1. orthorhombic strontium tungsten oxide Sr$_3$WO$_6$ (Pnma): r2SCAN+U calculated electronic band gap 3.71 eV